Computed values

Compound, Space group, Functional, Volume [Å³/atom]
C12H10Cl2ZnN2O4, "P-1, #2", HSE06+D3, 10.5
Pb6SiO8, "F-43m, #216", GGA-PBEsol, 19.7